{"formula": "zircon-type hafnium silicate", "case": "Fe_Hf, total magnetic moment 6 μB for q = 0 and 5 μB for q = -1", "xc": "HISS + one-dimensional multiphonon theory with HSE06 coupling", "remark": "the spin is unsure; from an extrapolated curve; near or past the s-wave limit, so it only shows fast capture; such values missed their lab check badly, and real capture can be far faster", "hole capture cross section by direct multiphonon emission at 300 K for the defect in charge state -1 [cm²]": 6.5e-14}
{"formula": "β-silicon nitride", "case": "C_Si–V_N pair, N site with 3 Si ligands, mean bond length 1.74 Å, net spin moment 1 μB when the charge is -2 and 0 μB when it is -3, metastable geometry at charge -2", "xc": "HSE06 + one-dimensional multiphonon theory", "remark": "it has rearranged away from the named sites; the same atoms are lower as another defect; the repulsion is overstated; depends on where the coupling is taken; such values missed their lab check badly, and real capture can be far faster", "σ_n (direct multiphonon, 300 K, q = -2) [cm²]": 6.1e-23, "σ_n (direct multiphonon, 150 K, q = -2) [cm²]": 1.4e-24, "σ_n (direct multiphonon, 450 K, q = -2) [cm²]": 4.9e-22, "direct multiphonon rate coefficient for electron capture at T = 300 K into the defect with initial charge q = -2 [cm³/s]": 8.5e-16, "E_σ for electron capture near 300 K, initial charge state q = -2 [eV]": 0.13}
{"formula": "anatase (titanium dioxide)", "case": "Mn_Ti, total magnetic moment 2 μB for q = +1 and 3 μB for q = 0", "xc": "r²SCAN + one-dimensional multiphonon theory with HSE06 coupling", "remark": "the same atoms are lower as another defect; the spin is unsure; may be a broken-symmetry spin state; the host also self-traps holes; from an extrapolated curve; such values missed their lab check badly, and real capture can be far faster", "hole capture cross section by direct multiphonon emission at 300 K for the defect in charge state 0 [cm²]": 1.7e-17}
{"formula": "4H-silicon carbide", "case": "C_Si–F_C pair, hk configuration, Si(h) and C(k) sites, total magnetic moment 1 μ_B for q = 0 and 0 μ_B for q = -1", "xc": "r²SCAN + one-dimensional multiphonon theory with HSE06 coupling", "remark": "from an extrapolated curve; other routes probably dominate; such values missed their lab check badly, and real capture can be far faster", "hole capture cross section by direct multiphonon emission at 300 K for the defect in charge state -1 [cm²]": 9.1e-22}